Q: What does EAM (force field) give for TaPd2Cu in I4/mmm (remark: doubtful: it relaxed to a cell whose proportions differ from the given one's by over 8%)?
A: The mean atomic volume is 14.8 Å³ per atom.

Task: estimate the DFT (PBEsol) result for Mg2ZnCd3Se4Te2 in Cm.
Answer: mean atomic volume 28.4 Å³ per atom

Task: estimate the DFT (PBEsol) result for orthorhombic Al₆SO₂Se₆ in Imm2, No. 44.
Answer: mean atomic volume 23.0 Å³ per atom

Q: What does PET-OMat-S (machine-learned potential) give for LaNi2Zn5 in Immm?
A: The mean atomic volume is 16.8 Å³ per atom.